Calculations on NaFeO6Br (space group P312) with SCAN yield a hole effective mass (harmonic mean over directions) of 1.902 m_0 and a largest local spin magnetic moment μ_spin of 1.665 μB. Calculations on YScNb2O8 (space group P2, #3) with r2SCAN+D3(BJ) (remark: doubtful) yield a hole effective mass (harmonic mean over directions) of 2.709 m_0. With r²SCAN, we obtain for Cs2CuAuO4 (space group Amm2, #38) a hole effective mass (harmonic mean over directions) of 2.078 m_0. With LDA, we obtain for ordered AlSe0.5S0.5 (space group Cm, #8) a hole effective mass (harmonic mean over directions) of 0.477 m_0. With rVV10, we obtain for ordered HfS1.5Se0.5 (space group C2/m, #12) a hole effective mass (harmonic mean over directions) of 0.327 m_0, a polycrystalline shear modulus in the Voigt-Reuss-Hill approximation of 17.21 GPa, a Young's modulus (Voigt–Reuss–Hill average) of 44.54 GPa and a polycrystalline Poisson's ratio ν (Hill average) of 0.294. With PBEsol, we obtain for GeSiS2Se2 (space group C2, #5) a hole effective mass (harmonic mean over directions) of 1.056 m_0, a polycrystalline shear modulus in the Voigt-Reuss-Hill approximation of 14.82 GPa, a Young's modulus (Voigt–Reuss–Hill average) of 36.30 GPa, a polycrystalline Poisson's ratio ν (Hill average) of 0.224 and a longitudinal wave velocity of the polycrystalline aggregate of 3.377 km/s. Calculations on Cs3Ag2Cl2Br3 (space group I4/mmm, #139) with rMS-RPBEl yield a hole effective mass (harmonic mean over directions) of 1.618 m_0. Calculations on Sb2GeO5 (space group Cmc21) with r²SCAN (remark: doubtful) yield a hole effective mass (harmonic mean over directions) of 1.860 m_0. Calculations on KCa2InBr6 (space group R3, #146) with PBEsol yield a hole effective mass (harmonic mean over directions) of 4.275 m_0. With r²SCAN, we obtain for CaMg5As4 (space group P-3m1, #164) a hole effective mass (harmonic mean over directions) of 0.269 m_0. With PBEsol, we obtain for Na6B2AsP3 (space group R3, #146) a hole effective mass (harmonic mean over directions) of 0.701 m_0, a polycrystalline shear modulus in the Voigt-Reuss-Hill approximation of 11.34 GPa, a Young's modulus (Voigt–Reuss–Hill average) of 29.74 GPa, a polycrystalline Poisson's ratio ν (Hill average) of 0.312 and a longitudinal wave velocity of the polycrystalline aggregate of 4.552 km/s. Calculations on KCaBiI6 (space group P312, #149) with PBEsol yield a hole effective mass (harmonic mean over directions) of 2.244 m_0, a polycrystalline shear modulus in the Voigt-Reuss-Hill approximation of 3.59 GPa, a Young's modulus (Voigt–Reuss–Hill average) of 9.64 GPa, a c11 of 20.06 GPa and a c12 of 11.47 GPa. Calculations on NaLaTe2 (space group R-3m, #166) with optB88-vdW yield a hole effective mass (harmonic mean over directions) of 0.869 m_0, a polycrystalline shear modulus in the Voigt-Reuss-Hill approximation of 19.57 GPa, a Young's modulus (Voigt–Reuss–Hill average) of 49.18 GPa, a c11 of 65.23 GPa and a c12 of 18.78 GPa. With r²SCAN, we obtain for Ba2TeCl2 (space group P-3m1) (remark: doubtful) a hole effective mass (harmonic mean over directions) of 1.756 m_0. Calculations on Fr2CuAgS4 (space group Amm2) with PBEsol yield a hole effective mass (harmonic mean over directions) of 1.805 m_0, a polycrystalline shear modulus in the Voigt-Reuss-Hill approximation of 4.22 GPa, a Young's modulus (Voigt–Reuss–Hill average) of 11.67 GPa, a highest zone-center phonon frequency of the computed cell of 392.6 cm-1, a polycrystalline Poisson's ratio ν (Hill average) of 0.384 and a longitudinal wave velocity of the polycrystalline aggregate of 2.300 km/s. Calculations on MgZnGe2As4 (space group I-4, #82) with LDA yield a hole effective mass (harmonic mean over directions) of 0.074 m_0, a polycrystalline shear modulus in the Voigt-Reuss-Hill approximation of 32.11 GPa, a Young's modulus (Voigt–Reuss–Hill average) of 82.99 GPa, a highest zone-center phonon frequency of the computed cell of 314.2 cm-1, a polycrystalline Poisson's ratio ν (Hill average) of 0.292 and a longitudinal wave velocity of the polycrystalline aggregate of 4.768 km/s.